Calculated properties

Ru(0001), with a quarter layer of O in hcp hollows (2×2) versus amorphous SiO2 with 4.1 OH per nm², initial uptake of HfCl4 with no inhibitor, at 10 Pa precursor | transition-state theory on rev-vdW-DF2//r2SCAN+rVV10 (no better than guessing on published processes) (remark: this method missed its lab check on sticking probabilities; first steps on ideal surfaces, not a film's selectivity; one patch of a glass that a learned potential made; the slab has a lower form; this approach missed its lab check on selectivity; uptake on O-covered Ru may be too high) | log10 of the uptake rate on O-covered Ru over that on SiO2 (150 °C) 0.1 | log10 of the uptake rate on O-covered Ru over that on SiO2 (250 °C) 0.4 | log10 of the uptake rate on O-covered Ru over that on SiO2 (350 °C) 1.0